Simulation summary

pristine molybdenum (110) substrate, Hf atom (bonded to 4 F, and to Mo of the surface) of intact adsorbed HfF4, at a coverage of 0.89/nm² | RPBE ΔSCF on r2SCAN+rVV10 geometries (remark: not checked against measurements; less sure for a transition metal in a compound) | Hf 4f7/2 chemical shift from hafnium bonded to 4 F in the free HfF$_{4}$ molecule, vacuum-referenced by adding the adsorbate-free surface's work function: -4.68 eV
wurtzite ZnO (space group P63mc), Si on Zn's site next to a vacancy of Zn, charge 0, atom: O with 1 Si at 1.67 Å and 3 Zn at 2.10 to 2.19 Å, 1.7 Å from the defect | HSE06 ΔSCF on r2SCAN geometries (remark: such values missed their lab check) | O 1s core-level shift relative to the perfect crystal: 1.44 eV